Calculated properties

PET-OMat-S (machine-learned potential) predicts that P substituting for S (next to 2 Cd and 4 Mg) in MgCdS2 [P4/mmm] (1 in 16) has a substitution energy E_sub of 2.33 eV.
LDA predicts that Sn replacing Pb (Sn_Pb) in galena (PbS) [Fm-3m] (1 in 16) (remark: doubtful: it includes the strain energy of another functional's geometry) has a substitution energy E_sub of 0.23 eV.
PBEsol predicts that Cl replacing O (Cl_O) in rutile TiO₂ [P4₂/mnm] (1 in 16) has a substitution energy E_sub of 3.06 eV.
r2SCAN gives V substituting for Ti (site 2 of 2) in La2Ti2O7 [Cmc21] (1 in 8) a substitution energy E_sub of 2.09 eV.